compound & system & functional & remark & result \\
\hline
amorphous SiO2 film surface with an areal OH density of 4.1/nm² & reaction O-H* + MoO2Cl2 → O-MoO2Cl* + HCl at a full inhibitor layer of phenylphosphonic acid (bound by PhPO3H2 + OH* → PC6H6O3* + H2O; 3.4 per nm²), 1.45 nm² supercell, gas pressure 10 Pa & transition-state theory on ωB97M-V//r2SCAN+rVV10 & not checked against measurements; a higher saddle may lie on the way; a surface atom is drawn up, over an unknown barrier; an unconfirmed saddle; one patch of a glass that a learned potential made; the slab has a lower form; with estimated vibrations & log₁₀ of the net reaction rate per surface site (s⁻¹) at 250 °C, side reactions ignored -12.3; log₁₀ of the net reaction rate per surface site (s⁻¹) at 400 °C, side reactions ignored -9.8; log₁₀ of the net reaction rate per surface site (s⁻¹) at 550 °C, side reactions ignored -8.1 \\
tungsten (110) surface with an ordered (2×1) oxygen adlayer in three-fold hollows at half-monolayer coverage & reaction MoOCl4 → MoOCl3* + Cl*, 1.13 nm² supercell, gas pressure 10 Pa & transition-state theory on r2SCAN+rVV10 & this method missed its lab check on sticking probabilities; a structure isn't fully relaxed; includes a rearrangement of the surface; with estimated vibrations & log₁₀ of the net reaction rate per surface site (s⁻¹) at 150 °C, side reactions ignored 4.2; log₁₀ of the net reaction rate per surface site (s⁻¹) at 250 °C, side reactions ignored 4.2; log₁₀ of the net reaction rate per surface site (s⁻¹) at 350 °C, side reactions ignored 4.1; log₁₀ of the net reaction rate per surface site (s⁻¹) at 450 °C, side reactions ignored 4.1 \\